Computed values

When the gas-phase dissociative ionization e⁻ + Ni(MeCp)(OH) → Ni(OH)⁺ + MeCp + 2 e⁻ is calculated with CCSD(T)//ωB97X-D3(BJ) (remark: not checked against measurements), the minimum energy thermochemically required for the reaction at 0 K is 12.25 eV.